We ran DFT-PBEsol on ordered Pt₃Si₀.₇₅Ge₀.₂₅ (space group No. 111) (remark: doubtful: the cell and its end members may not have kept one structure) and found that its Pt₃Ge–Pt₃Si mixing energy (I4/mcm endmembers as reference) is 2.595 meV per atom.